Crystal  Symmetry  Case  Functional  Remark  Result
zinc-blende boron arsenide  -  Nb<sub>B</sub>  r²SCAN  this charge state isn't settled  QTAIM charge of the Nb atom with the defect in the 0 charge state 1.14 e
macedonite (PTO)  -  Nb<sub>Pb</sub>  r²SCAN  -  QTAIM charge of the Nb atom with the defect in the +3 charge state 2.91 e; QTAIM charge of the Nb atom with the defect in the +2 charge state 2.52 e
InAl3P4  P-43m  Nb on In's site, an ordered alloy  r²SCAN  -  QTAIM charge of the Nb atom with the defect in the +2 charge state 1.63 e; QTAIM charge of the Nb atom with the defect in the +1 charge state 1.51 e; QTAIM charge of the Nb atom with the defect in the 0 charge state 1.34 e
InAlP<sub>2</sub>  P-4m2  Nb<sub>In</sub>  r²SCAN  -  QTAIM charge of the Nb atom with the defect in the +2 charge state 1.62 e; QTAIM charge of the Nb atom with the defect in the +1 charge state 1.50 e; QTAIM charge of the Nb atom with the defect in the 0 charge state 1.34 e; QTAIM charge of the Nb atom with the defect in the -1 charge state 1.22 e